Simulation summary

Calculations on the reaction CCHOH* → CHC* + OH* on Ru(0001) with r²SCAN+rVV10//rev-vdW-DF2 (remark: the same calculation in rev-vdW-DF2 missed its lab check) yield an activation barrier from the adsorbed reactant of 0.65 eV. With r²SCAN+rVV10//rev-vdW-DF2, we obtain for the reaction C2H5* → CH3* + CH2* on Mo(110) (remark: the same calculation in rev-vdW-DF2 missed its lab check) an activation barrier from the adsorbed reactant of 1.35 eV.